First-principles data

Compound  Symmetry  Case  Method  Remark  Result
Ga2NAs  R3m  under an applied pressure of 3 GPa  GGA-PBEsol  doubtful  direction-averaged Drude plasma frequency 2.536 eV; free-carrier plasma energy in the ab plane 2.866 eV; ħω_p,c 1.694 eV
AuAgAs2O4  Pm  -  HSE  -  cell volume per atom 16 A^3/atom
In8P7As  F-43m  -  r²SCAN  -  directional harmonic mean hole mass ⟨1/mh*⟩⁻¹ 0.148 m_e
PdLaGe2Si  I4mm  ε_biax = -1% in the (100) plane  DFT-LDA  -  cell volume per atom 19 A^3/atom
CoPtNi  Imm2  -  PBEsol+SOC  -  magnetic moment 0.9 μB per atom
zincblende Sn0.5Ge0.5  -  ε_biax = +4.5% in the (001) plane  TM  -  density of states N(E) averaged over approximately EF ± 0.2 eV 0.065 states/eV per atom; elastic strain energy 27.85 meV/atom
NiMoGe2  P4mm  -  DFT-LDA  -  formation energy from the elements 0.0 eV/atom
YB2  I4/mmm  -  DFT-LDA  -  softest optical mode frequency at q = 0 (negative if unstable) 220.5 1/cm
Sn2Ni5Pt  I4/mmm  -  GGA-PBEsol  without LO-TO splitting  highest phonon wavenumber at q = 0 (without LO–TO splitting) 266 1/cm
TaHfScO6  P42nm  -  r²SCAN  -  cell volume per atom 12 A^3/atom
InNb4C2S  P-6m2  -  DFT-LDA  -  calculated band gap Eg 0.0 eV
LaScNi2Sn2  P-3m1  -  SCAN  -  cell volume per atom 21 A^3/atom